{"formula": "CaSiN₂", "sg": "P4/nmm", "xc": "r²SCAN", "remark": "doubtful", "directional harmonic mean hole mass ⟨1/m_h*⟩⁻¹ [m_e]": 0.848}
{"formula": "BaHfPb₂O₆", "sg": "P4mm", "xc": "revTPSS", "remark": "doubtful", "directional harmonic mean hole mass ⟨1/m_h*⟩⁻¹ [m_e]": 0.664}
{"formula": "CF₄", "sg": "Cmc2₁", "case": "at 1 GPa", "xc": "HSE06+D3", "remark": "doubtful", "directional harmonic mean hole mass ⟨1/m_h*⟩⁻¹ [m_e]": 7.835}
{"formula": "NiMn₂TiO₆", "sg": "R3", "xc": "r²SCAN", "remark": "doubtful", "directional harmonic mean hole mass ⟨1/m_h*⟩⁻¹ [m_e]": 1.330}
{"formula": "BiSbTe₃", "case": "free-standing 2D crystal, +4% uniaxial strain along a shortest lattice vector, other dimensions held", "xc": "PBEsol", "directional harmonic mean hole mass ⟨1/m_h*⟩⁻¹ [m_e]": 0.416, "elastic strain energy [meV per atom]": 8.570, "uniaxial stress as force per unit width (positive for tension) [N/m]": 2.183}
{"formula": "9R-BaSiO₃", "case": "+1.5% biaxial strain in the (0001) plane", "xc": "PBEsol", "directional harmonic mean hole mass ⟨1/m_h*⟩⁻¹ [m_e]": 1.761, "average in-plane normal stress (+ tensile, − compressive) [GPa]": 4.982}
{"formula": "MnTiF₆", "sg": "P1̄", "case": "-2% biaxial strain in the (010) plane", "xc": "r²SCAN", "remark": "doubtful", "directional harmonic mean hole mass ⟨1/m_h*⟩⁻¹ [m_e]": 2.118}
{"formula": "Mg3La2LuN3O3", "sg": "C2/m", "xc": "HLE17", "remark": "doubtful", "directional harmonic mean hole mass ⟨1/m_h*⟩⁻¹ [m_e]": 1.248}